Simulation summary

Formula	Symmetry	Functional	m_e* in the ab plane [m_0]	m_e*[001] [m_0]
La3MnGaS7	P63	DFT (r2SCAN)	11	2.4